Calculated properties

Task: estimate the r2SCAN result for Ge-on-In substitutional defect near the amorphous HfO₂/amorphous In₂O₃ heterointerface (distance from interface 1 into the amorphous In₂O₃: 3.1 Å) (remark: one site in one model; a metastable level in HSE06; the glass itself may hold the carrier; includes a wider rearrangement of the stack; involves a charge at which the stack's own anions bond to each other; the same calculation in HSE06 missed its lab check).
Answer: thermodynamic charge-state transition energy (+3/+2) measured from the valence band top of amorphous In₂O₃ 1.03 eV